Q: What does r2SCAN+rVV10 give for BaPt2 in Fd-3m?
A: The incompressibility is 123 GPa.

Q: What does r²SCAN give for Ge3 Si3 V10(115) surface in Fmm2?
A: The surface energy is 2.23 J/m^2.

Measurements on GaN (wurtzite, P63mc) find a bulk modulus of 187 GPa (high-pressure X-ray diffraction).
Task: estimate the r2SCAN+rVV10 result for zinc-blende GaN in F-43m.
Answer: incompressibility 200 GPa

Q: What does GGA-PBEsol give for titanium phosphide (Ti5P3) in P6_3/mcm?
A: The mean atomic volume is 14.0 Å3/atom.